TaTiO₄ (010) (Cmmm, orthorhombic) (13.6 Å film) was studied in GGA-PBE, where its work function equals 4.32 eV.